First-principles data

When a Mg$_{5}$S$_{4}$Se(100) slab (space group I4/mmm, #139) (5.6 Å film) is calculated with hybrid DFT (HSE06), the calculated E$_{gap}$ is 0.80 eV.